zinc-blende Si0.5Ge0.5 in #216, C atom occupying a Si lattice site complexed with a Si-site vacancy, an ordered alloy, charge +1, spin 1/2, about Cs symmetry, nucleus: Ge with 1 C at 2.07 Å and 2 Si at 2.47 Å, with the most spin by r²SCAN on HSE06 geometries (remark: sensitive to the k-mesh; the isotropic part lacks core polarization) => ⁷³Ge isotropic HF parameter a -135 MHz, ⁷³Ge axial hyperfine parameter b (defined by A∥ = a + 2b) -17.9 MHz